DFT results

When interstitial O near the interface of SiO2 on 4H-SiC(11-20) (0.0 Å into the amorphous SiO2 from interface 1, bonded to 3 Si at charge +2, bonded to 2 Si at charge -2) is calculated with HSE06 (remark: one site in one model; shallow levels aren't counted; includes a wider rearrangement of the stack; the defect moves or rebonds away from this site; its depth differs with its charge), the thermodynamically stable charge state with E<sub>F</sub> at the 4H-SiC valence band maximum is 2 e and the stable charge state at the CBM of 4H-SiC is -2 e.